## an N dangling bond (backed by three Ga) near the interface of Al2O3 on GaN(0001), 1.1 Å into the GaN from interface 2, the N face, (000-1), of GaN against Al2O3, total charge 0, reaction: N• + H2 → N-H + H
RPBE results
remark: one path at one site in one model; the released atom ends up bonded, not free; a doubtful saddle; no saddle lies above both ends; not checked against measurements
saddle-point energy relative to the neutral dangling bond and H2 at infinite separation: 1.05 eV

## an N dangling bond (backed by three Ga) near the interface of SiO2 on the polar faces of GaN, 1.0 Å into the GaN from interface 2, the N face, (000-1), of GaN against SiO2, total charge 0, reaction: N• + H2 → N-H + H
RPBE results
remark: one path at one site in one model; not checked against measurements
saddle-point energy relative to the neutral dangling bond and H2 at infinite separation: 1.36 eV
asymptotic reaction energy (separated reactants to separated products): 0.21 eV

## unsaturated bond on a Ge atom bonded to three other Ge atoms, close to the interface of HfO2 on Ge(001), 0.7 Å into the Ge from interface 2, the lower (001) face of Ge against HfO2, total charge 0, reaction: Ge• + H2 → Ge-H + H
HISS results
remark: one path at one site in one model; the released atom ends up bonded, not free; an end point may not be fully relaxed; may include a change elsewhere in the stack; more than one step, with one saddle converged; not checked against measurements
saddle-point energy relative to the neutral dangling bond and H2 at infinite separation: 1.21 eV

## silicon dangling bond with three silicon back bonds near the interface of HfO2 on SiO2/Si(001), 0.6 Å into the Si from interface 4, the lower (001) face of Si against SiO2, total charge 0, reaction: Si• + H2 → Si-H + H
r2SCAN+rVV10 results
remark: one path at one site in one model; the released atom ends up bonded, not free; an end point may not be fully relaxed; more than one step, with one saddle converged; the same calculation in HSE06 missed its lab check
saddle-point energy relative to the neutral dangling bond and H2 at infinite separation: 1.17 eV

## (Si2Ga)≡N• dangling bond near the Si3N4/polar Al0.25Ga0.75N interfaces, 1.5 Å into the amorphous Si3N4 from interface 1, the metal face, (0001), of Al0.25Ga0.75N against Si3N4, total charge 0, reaction: N• + H2 → N-H + H
HISS results
remark: one path at one site in one model; the bonds that change differ from those named; the released atom ends up bonded, not free; more than one step, with one saddle converged; not checked against measurements
saddle-point energy relative to the neutral dangling bond and H2 at infinite separation: 1.17 eV

## an N dangling bond (backed by three Ga) near the interface of Si3N4 on GaN(1-100), 1.0 Å into the GaN from interface 2, total charge 0, reaction: N• + H2 → N-H + H
RPBE results
remark: one path at one site in one model; a doubtful saddle; no saddle lies above both ends; more than one step, with one saddle converged; not checked against measurements
saddle-point energy relative to the neutral dangling bond and H2 at infinite separation: 1.40 eV

## Ga dangling bond back-bonded to three N atoms near the HfO2/GaN(0001) interface, 0.7 Å into the GaN from interface 1, the Ga face, (0001), of GaN against HfO2, total charge 0, reaction: Ga• + H2 → Ga-H + H
HISS results
remark: one path at one site in one model; the released atom ends up bonded, not free; a doubtful saddle; no saddle lies above both ends; not checked against measurements
saddle-point energy relative to the neutral dangling bond and H2 at infinite separation: 1.09 eV

## near-interface N-Si2 dangling bond in the Si3N4/Si(001) system, 0.4 Å into the Si from interface 1, total charge 0, reaction: N• + H2 → N-H + H
HSE06 hybrid DFT results
remark: one path at one site in one model; the released atom ends up bonded, not free; not checked against measurements
saddle-point energy relative to the neutral dangling bond and H2 at infinite separation: 0.98 eV
asymptotic reaction energy (separated reactants to separated products): 0.44 eV

## Si3≡C• dangling bond near the SiO2/4H-SiC polar-face interfaces, model 4, 0.8 Å into the 4H-SiC from interface 2, the C face, (000-1), of 4H-SiC against SiO2, total charge 0, reaction: C• + H2 → C-H + H
RPBE results
remark: one path at one site in one model; the same calculation in HSE06 missed its lab check
saddle-point energy relative to the neutral dangling bond and H2 at infinite separation: 1.32 eV
asymptotic reaction energy (separated reactants to separated products): 0.42 eV

## a Ge dangling bond (backed by three O) near the interface of nitrided GeO2 on Ge(001), 5.1 Å into the amorphous GeO2 from interface 1, total charge 0, reaction: Ge• + H2 → Ge-H + H
HISS results
remark: one path at one site in one model; a doubtful saddle; no saddle lies above both ends; not checked against measurements
saddle-point energy relative to the neutral dangling bond and H2 at infinite separation: 0.91 eV